DFT results

At the DFT-PBEsol level, fluorite-type platinum dialuminide (Fm-3m) (under 4.5 GPa) shows a phonon-limited resistivity at 300 K of 6.5 μΩ cm. According to DFT-PBEsol, anti-CdI2-type silver(I) oxide has a phonon-limited resistivity at 300 K of 35.2 μΩ cm. At the DFT-r2SCAN level, TaMo3 (P4/mmm) shows a phonon-limited resistivity at 300 K of 4.6 μΩ cm. According to DFT-r2SCAN, divanadium carbide (P-3m1) has a phonon-limited resistivity at 300 K of 22.8 μΩ cm.